With HSE06 on r2SCAN geometries, we obtain for an In atom (with a share of the trapped electrons; neighbours O at 2.11, 2.11 and 2.17 Å; nearest metal Ga at 2.68 Å; 1.59 Å from the defect) at an O vacancy (charge 0; the missing O was bonded to 1 In and 2 Ga; nearest metals In at 1.6 Å, Ga at 1.6 Å, Ga at 2.5 Å, Ga at 3.3 Å and Ga at 3.6 Å) in low-density non-crystalline InGaZnO4 (mass density 4.75 g/cm³) (remark: such values missed their lab check, which had only other elements; a learned potential made the glass; includes a lasting rearrangement of the glass) a ¹¹⁵In NMR quadrupolar coupling parameter C_Q of -282 MHz and an electric field gradient asymmetry parameter of 0.49.